DFT results

- dimolybdenum nitride (P-31m, trigonal): LDA density of states within about 0.2 eV of the Fermi level 0.651 states/eV per atom
- RuCu3Al3 (R3m): r2SCAN density of states within about 0.2 eV of the Fermi level 0.530 states/eV per atom
- TaCu₅Al₄ (P4/mmm, tetragonal), in the TaCo₅Al₄ lattice: rMGGAC density of states within about 0.2 eV of the Fermi level 0.207 states/eV per atom
- TaNbPd4 (Cmmm): LDA density of states within about 0.2 eV of the Fermi level 0.633 states/eV per atom
- MoNi₇ (Fm-3m, cubic): PBEsol density of states within about 0.2 eV of the Fermi level 1.346 states/eV per atom, spin polarisation near the Fermi level -21.01 %
- TaNiB (Cmcm, orthorhombic), at 8 gigapascals: MVS density of states within about 0.2 eV of the Fermi level 0.308 states/eV per atom
- delta′-niobium mononitride (P6₃/mmc, hexagonal): r2SCAN density of states within about 0.2 eV of the Fermi level 0.180 states/eV per atom, mean Fermi velocity 4.542 10⁵ m/s
- AlB₂N₂Sb (P3m1, trigonal): OFR2 density of states within about 0.2 eV of the Fermi level 0.146 states/eV per atom
- Fe₄CoNi₃ (P4mm, tetragonal), +1% biaxial strain parallel to (100): PBEsol density of states within about 0.2 eV of the Fermi level 1.016 states/eV per atom, spin polarisation near the Fermi level -45.42 %, largest spin moment on one atom 2.486 μB, energy relative to the unstrained cell 2.572 meV/atom, mean in-plane stress, positive in tension 4.067 GPa
- HgCu₃S₃Te (P3m1, trigonal): LDA density of states within about 0.2 eV of the Fermi level 0.576 states/eV per atom
- CdMg5 (P-62m): r2SCAN density of states within about 0.2 eV of the Fermi level 0.332 states/eV per atom
- La₂AsBi (P4/mmm, tetragonal): LDA density of states within about 0.2 eV of the Fermi level 0.118 states/eV per atom